DFT results

SiMe3(OEt) adsorbed on α-cristobalite SiO2(101) with 4.9 single silanols per nm², non-dissociative adsorption, θ = 0.61 nm⁻² by ωB97M-V//r²SCAN+rVV10 (remark: the same calculation in r2SCAN+rVV10 missed its lab check) → binding energy to the surface (negative if bound) -0.88 eV